When tetragonal Au2InBS4 (space group I-4) is calculated with DFT (r2SCAN), the ΔH_f is -0.28 eV/atom.
When monoclinic Ga2Al4P5As (space group Cm) is calculated with r2SCAN+D3(BJ) (remark: doubtful: it includes the strain energy of another functional's geometry), the ΔH_f is -0.64 eV/atom.
When tetragonal magnesium gold fluoride MgAu2F8 (space group I422) is calculated with DFT (r2SCAN), the ΔH_f is -1.86 eV/atom.
When monoclinic H2ZnF4 (space group C2/m) is calculated with r2SCAN-L (remark: doubtful: it includes the strain energy of another functional's geometry), the ΔH_f is -1.87 eV/atom.
When monoclinic indium bismuth sulfide InBiS2 (space group C2/m) is calculated with r2SCAN-L (remark: doubtful: it includes the strain energy of another functional's geometry), the ΔH_f is -0.55 eV/atom.
When tetragonal CuAlSeS (space group P-4) is calculated with PET-MAD-S 1.6 (machine-learned potential), the ΔH_f is -0.87 eV/atom.
When rhombohedral ordered Ti0.25Zr0.75S1.5Se0.5 (space group R-3m) is calculated with LAK (remark: doubtful: it includes the strain energy of another functional's geometry), the ΔH_f is -1.65 eV/atom.
When Al5AgSeS7 (space group R3m) is calculated with PET-OMat-S (machine-learned potential), the ΔH_f is -0.93 eV/atom.